Calculated properties

According to r²SCAN, V4N3 (space group I4/mmm, No. 139) has an electrons per atom (filled shells, V 3d) of 3.6, a band centre from the Fermi level (filled shells, V 3d) of -2.79 eV, an electrons per atom (filled shells, N 2p) of 4.2 and a band centre from the Fermi level (filled shells, N 2p) of -5.98 eV.